{"compound": "Li-Rh-Ni-Ga compound LiRhNiGa", "space_group": "F-43m", "method": "DFT (PBEsol)", "density ρ [g/cm^3]": 8.234, "avg. NN distance r_NN [Å]": 2.499, "unit cell dimension a [Å]": 5.771, "mean distance between the rhodium site and the 8 closest atoms [Å]": 2.499}